Simulation summary

Formula	Symmetry	Functional	Remark	Dissociative adsorption barrier of gas-phase N<sub>2</sub> (MLIP, on MLIP-relaxed structures) [eV]	Activation energy for N<sub>2</sub>* dissociation (ML potential energies and geometries) [eV]	Transition-state energy for N<sub>2</sub> dissociation (MLIP energies and geometries) [eV]	Machine-learned force field (MLFF) energy of side-by-side N<sub>2</sub> dissociation products at MLFF-optimized geometries [eV]
ZrWRu<sub>2</sub>P<sub>2</sub>(101) surface	P2<sub>1</sub>/m, no. 11	PET-MAD, on structures that it relaxed and DFT didn't	on (101), nearest to Ru and Zr	0.61	1.85	0.61	-0.71
CaOs<sub>2</sub>B<sub>2</sub>(111) surface	Fddd, no. 70	PET-MAD, on structures that it relaxed and DFT didn't	on (111), nearest to B and Os	0.06	1.72	0.06	-1.79